Within r2SCAN, hexagonal CaGaAsO (P63mc) (+2.25% [0001]/[1-100] shear strain) is found to have a hole mass (harmonic mean over directions) of 0.235 m_e, an energy relative to the unstrained cell of 0.978 meV/atom and a shear stress of 0.737 GPa.

Within WC, rutile tin(IV) oxide (P42/mnm) is found to have a hole mass (harmonic mean over directions) of 1.391 m_e.

Within r2SCAN, tetragonal BaSr3S4 (P4/mmm) is found to have a hole mass (harmonic mean over directions) of 0.580 m_e, a shear modulus (Hill average) of 31.88 GPa, a Young's modulus (Hill average) of 78.82 GPa, an elastic constant C11 of 89.66 GPa and an elastic constant C12 of 41.08 GPa.

trigonal Pb5MgSe3Te3 (P3m1) was studied in PBEsol (remark: doubtful: the gap is so narrow that the bands may be inverted), where its hole mass (harmonic mean over directions) equals 0.131 m_e.

tetragonal hafnium zirconate (HfZrO4) (P4/nmm) was studied in LDA (remark: doubtful), where its hole mass (harmonic mean over directions) equals 0.725 m_e.

Within r²SCAN+D3(BJ), monoclinic C2As2F12N2Te4 (P21/c) (at a pressure of 0.5 GPa) (remark: doubtful) is found to have a hole mass (harmonic mean over directions) of 3.691 m_e.

Ca2NbIrO6 (Fm-3m) was studied in r2SCAN (remark: doubtful), where its hole mass (harmonic mean over directions) equals 1.472 m_e.

tetragonal strontium titanium trioxide (SrTiO3) (P4mm) was studied in LDA (remark: doubtful), where its hole mass (harmonic mean over directions) equals 1.107 m_e.

tetragonal C24H20Si (P-421c) (under biaxial strain of -1% in the (110) plane) was studied in rVV10, where its hole mass (harmonic mean over directions) equals 2.599 m_e, its energy relative to the unstrained cell equals 0.124 meV/atom and its mean in-plane stress, positive in tension equals -0.201 GPa.

Within r2SCAN, Ag3AsSe3 (R3c) is found to have a hole mass (harmonic mean over directions) of 0.467 m_e.

monoclinic NaLiPb2S3 (Cm) was studied in rMS-RPBEl (remark: doubtful), where its hole mass (harmonic mean over directions) equals 0.396 m_e.

Within WC, trigonal NaFeAlH6 (P312) (under biaxial strain of +0.75% in the (0001) plane) is found to have a hole mass (harmonic mean over directions) of 6.419 m_e.

monoclinic Ge2TeS3 (C2) (uniaxial strain ε = -0.5% along [010]) was studied in PBEsol (remark: doubtful), where its hole mass (harmonic mean over directions) equals 0.859 m_e.

triclinic C26H12S8 (P-1) (at a pressure of 2 GPa) was studied in TASK (remark: doubtful), where its hole mass (harmonic mean over directions) equals 0.862 m_e.

orthorhombic AlGaS2Te (Pmm2) (+1.5% [100]/[001] shear strain) was studied in r²SCAN+rVV10, where its hole mass (harmonic mean over directions) equals 1.950 m_e.

C16H4Br4N4 (P-1) (+3.6% biaxial strain in the (100) plane) was studied in r²SCAN+D3(BJ) (remark: doubtful), where its hole mass (harmonic mean over directions) equals 1.989 m_e.

Within LDA, tetragonal zirconium titanate (ZrTiO4) (P-421m) is found to have a hole mass (harmonic mean over directions) of 2.304 m_e.

orthorhombic Pb2Mg6Se4Te3S (Fmm2) (under biaxial strain of -2% in the (001) plane) was studied in r2SCAN (remark: doubtful), where its hole mass (harmonic mean over directions) equals 1.951 m_e.

monoclinic tetrabromomethane (C2/c) (at a pressure of 8 GPa) was studied in rev-vdW-DF2, where its hole mass (harmonic mean over directions) equals 0.901 m_e.

orthorhombic InAl2Sb3 (Imm2) (+1.5% [010]/[100] shear strain) was studied in r2SCAN, where its hole mass (harmonic mean over directions) equals 0.166 m_e, its energy relative to the unstrained cell equals 0.436 meV/atom and its shear stress equals 0.298 GPa.

Within PBEsol, α-diboron trioxide (uniaxial strain ε = -3% along [0001]) (remark: doubtful) is found to have a hole mass (harmonic mean over directions) of 3.392 m_e.

Within SCAN, a free-standing 2D crystal of InGa2TeSe2 (uniaxial strain of +3% in the sheet plane, transverse to the shortest primitive vector, no Poisson relaxation) is found to have a hole mass (harmonic mean over directions) of 0.261 m_e.

orthorhombic selenious anhydride (SeO2) (P212121) (+3.6% [100]/[001] shear strain) was studied in MGGAC, where its hole mass (harmonic mean over directions) equals 7.346 m_e.

CdI2-type nickel(IV) oxide (+2.25% [11-20]/[1-100] shear strain) was studied in r²SCAN+D3(BJ) (remark: doubtful), where its hole mass (harmonic mean over directions) equals 3.417 m_e.

Within r2SCAN, tetragonal SnCl2F (I4/mmm) (at a pressure of 2 GPa) (remark: doubtful) is found to have a hole mass (harmonic mean over directions) of 0.475 m_e.

Within r2SCAN, tetragonal B4NPAs2 (P-4m2) is found to have a hole mass (harmonic mean over directions) of 0.272 m_e and a median energy of the optical transitions of 6.678 eV.

trigonal Mg3Zn3Se5Te (P3m1) was studied in r2SCAN, where its hole mass (harmonic mean over directions) equals 0.356 m_e.

C6H6N2OSe2 (P21) was studied in rVV10 (remark: doubtful), where its hole mass (harmonic mean over directions) equals 2.290 m_e.

Within LDA, triclinic C4H8N3O4As (P1) (remark: doubtful) is found to have a hole mass (harmonic mean over directions) of 4.914 m_e.

Within LDA, triclinic InPS2Se2 (P1) (remark: doubtful) is found to have a hole mass (harmonic mean over directions) of 0.711 m_e.

tetragonal Sr4PbTe5 (I4/mmm) was studied in LAK, where its hole mass (harmonic mean over directions) equals 0.246 m_e.

Cs2Pt4SeS5 (Cm) was studied in r2SCAN (remark: doubtful: two programs disagree under PBEsol), where its hole mass (harmonic mean over directions) equals 1.329 m_e.